Sc2Pd5Au5 [C2/m], Zn substituting for Au (next to 4 Au, 6 Pd and 2 Sc), 1 in 15
functional: r2SCAN
average DOS within approximately ±0.4 eV of the Fermi level: 0.305 states/eV per atom

CaIr2Al9 [P6/mmm]
functional: r2SCAN-L
average DOS within approximately ±0.4 eV of the Fermi level: 0.178 states/eV per atom

Sn2FeBa3O9 [P-3m1], neutral Ba-site vacancy (site 1 of 2), 30-atom host supercell
functional: SOGGA
average DOS within approximately ±0.4 eV of the Fermi level: 0.319 states/eV per atom
spin polarization near the Fermi level: -2.56 %
M_tot per cell: 6.612 μB
largest single-site spin moment (m_max): 2.476 μB

Bi2SnZr6 [P31m], neutral Bi on the Zr site (4-fold site), 27-atom host supercell
functional: PBEsol
average DOS within approximately ±0.4 eV of the Fermi level: 0.673 states/eV per atom

CaIrCoSi2 [I-4m2], neutral Ca-on-Ir antisite, 25-atom cell
functional: TM
average DOS within approximately ±0.4 eV of the Fermi level: 0.527 states/eV per atom

NbPd2 [Immm], Mn substituting for Pd, 25% Mn
functional: PBEsol
average DOS within approximately ±0.4 eV of the Fermi level: 0.784 states/eV per atom
spin polarization near the Fermi level: -21.01 %
M_tot per cell: 3.2 μB
largest single-site spin moment (m_max): 3.271 μB

In3N2As [P3m1]
functional: r2SCAN+D3(BJ)-ATM
average DOS within approximately ±0.4 eV of the Fermi level: 0.126 states/eV per atom

Hf3S2SeTe3 [Cm]
functional: optB88-vdW
average DOS within approximately ±0.4 eV of the Fermi level: 0.172 states/eV per atom

Mo5WTa2N8 [P3m1]
functional: r2SCAN+rVV10
average DOS within approximately ±0.4 eV of the Fermi level: 0.344 states/eV per atom

Al3CuCo2 [P4/mmm]
functional: BLYP
average DOS within approximately ±0.4 eV of the Fermi level: 0.409 states/eV per atom

Sb8Te3 [C2/m], Te-site S (6-fold site), on 1 of 9 sublattice sites
functional: LDA
remark: doubtful
average DOS within approximately ±0.4 eV of the Fermi level: 0.186 states/eV per atom

Mo3VSe7Te [P3m1]
functional: HSE06+D3(BJ)
average DOS within approximately ±0.4 eV of the Fermi level: 0.077 states/eV per atom
spin polarization near the Fermi level: 3.47 %
largest single-site spin moment (m_max): 1.191 μB

Pd2AgCuIn [R3m], Hg substituting for Ag, 1 in 7
functional: r2SCAN
average DOS within approximately ±0.4 eV of the Fermi level: 0.442 states/eV per atom

BaMg2AgGa [I4mm], neutral Ga-on-Ag antisite, 25-atom cell
functional: MS-B86bl
average DOS within approximately ±0.4 eV of the Fermi level: 0.623 states/eV per atom

ZnPt7Si2 [I4/mmm]
functional: r2SCAN
average DOS within approximately ±0.4 eV of the Fermi level: 0.392 states/eV per atom

TiPt2Ni2Si3 [P2]
functional: r2SCAN
average DOS within approximately ±0.4 eV of the Fermi level: 0.510 states/eV per atom

Nb3Te [Pm-3n], In substituting for Nb, 1 in 24
functional: optB88-vdW
average DOS within approximately ±0.4 eV of the Fermi level: 0.623 states/eV per atom

HfNi2Cu [I4/mmm], Zr substituting for Hf, 1 in 8
functional: r2SCAN
average DOS within approximately ±0.4 eV of the Fermi level: 0.391 states/eV per atom

GaRh2Ir4Mo [P4/mmm]
functional: vdW-DF-cx
average DOS within approximately ±0.4 eV of the Fermi level: 0.659 states/eV per atom

AlB2-type Ga2Ba
functional: r2SCAN
average DOS within approximately ±0.4 eV of the Fermi level: 0.521 states/eV per atom

Cr3Si-type PtNb3
functional: r2SCAN+D3(BJ)-ATM
average DOS within approximately ±0.4 eV of the Fermi level: 1.057 states/eV per atom

Sn2AsTe [P-3m1]
functional: HSE06
average DOS within approximately ±0.4 eV of the Fermi level: 0.406 states/eV per atom

CoV2BaO8 [P-3]
functional: LDA
average DOS within approximately ±0.4 eV of the Fermi level: 0.410 states/eV per atom
spin polarization near the Fermi level: -57.74 %
largest single-site spin moment (m_max): 0.689 μB

Hf5CN4 [I4/mmm], neutral Hf-site vacancy (next to 4 C and 2 N), 50-atom host supercell
functional: PBEsol
average DOS within approximately ±0.4 eV of the Fermi level: 0.245 states/eV per atom

Nb2SrKO6 [Cmmm]
functional: HSE06
average DOS within approximately ±0.4 eV of the Fermi level: 0.159 states/eV per atom

In3Ir [Pnma], (100) face, thickness t = 3.7 Å
functional: PBEsol
average DOS within approximately ±0.4 eV of the Fermi level: 0.492 states/eV per atom

MoW2NbTe8 [P3m1]
functional: r2SCAN
average DOS within approximately ±0.4 eV of the Fermi level: 0.300 states/eV per atom

Ta8Nb3 [C2/m]
functional: GAM
average DOS within approximately ±0.4 eV of the Fermi level: 1.351 states/eV per atom

Sc2Hf3NbN6 [C2/m]
functional: r2SCAN+SOC
average DOS within approximately ±0.4 eV of the Fermi level: 0.247 states/eV per atom

In3Y10Te3 [P-62m], neutral In-site vacancy, 32-atom host supercell
functional: HSE12s
average DOS within approximately ±0.4 eV of the Fermi level: 0.704 states/eV per atom

TaZrS2Te2 [P3m1], Ta-site Nb, on 1 of 4 sublattice sites
functional: BEEF-vdW
average DOS within approximately ±0.4 eV of the Fermi level: 0.491 states/eV per atom

Cu2FeSc8 [C2/m]
functional: r2SCAN+rVV10
average DOS within approximately ±0.4 eV of the Fermi level: 0.691 states/eV per atom